{"formula": "GeSn11", "sg": "P31m", "xc": "GFN1-xTB (tight binding)", "lowest zone-centre optic mode frequency (negative when imaginary) [cm⁻¹]": 10.69}
{"formula": "Cd4HgS4Te", "sg": "Cm", "xc": "Stillinger-Weber (force field)", "lowest zone-centre optic mode frequency (negative when imaginary) [cm⁻¹]": 57.17}
{"formula": "Cd6Au", "sg": "R-3", "xc": "HSE12s", "lowest zone-centre optic mode frequency (negative when imaginary) [cm⁻¹]": 33.21}
{"formula": "Au4AgGa", "sg": "Cmmm", "xc": "hybrid DFT (HSE06)", "lowest zone-centre optic mode frequency (negative when imaginary) [cm⁻¹]": 51.81}